Formula, Symmetry, Case, Theory, Remark, Ionisation energy [eV]
CdZnSe2, R3m, "(11-20) surface, 4.2 Å film", r2SCAN, -, 6.09
Al2CS, R3m, "(11-20) slab, 6.9 Å film", LDA, -, 4.89
HfSn3S6Se2, -, two-dimensional structure, PBEsol, -, 6.20
antimony(III) telluride, -, two-dimensional structure, r2SCAN, -, 4.88
ordered Sc0.5Al0.25In0.25N, Cm, "(010) slab, 7.8 Å film", r2SCAN+D3(BJ)-ATM, -, 4.08
AlGa2B3N6, Cm, "(010) slab, 8.6 Å film", PBEsol, "doubtful: the cells may differ in a second way, such as a distortion that only some of them made, so their differences needn't come from the stated change", 5.35
WMo3S8, Pm, "sheet, 2 layers", HSE06@PBE, doubtful, 5.51
ordered Sn0.5Ge0.5S0.5Se0.5, Pm, "two-dimensional structure, 1 layer", HSE06, doubtful, 4.75
ordered CdS0.5Te0.5, P3m1, "(11-20) slab, 6.5 Å film", PBE, -, 5.61
ordered Ba0.5Sr0.5O, -, "(11-20) thin film, about 8 Å thick ({110} on the underlying cubic axes)", PBE, -, 2.94
ordered Cd0.5Zn0.5O, Cm, "(010) slab, 8.5 Å film", LDA, -, 6.09
dibarium silicide, Fm-3m, "(111) slab, 13.9 Å film", HSE06, -, 2.17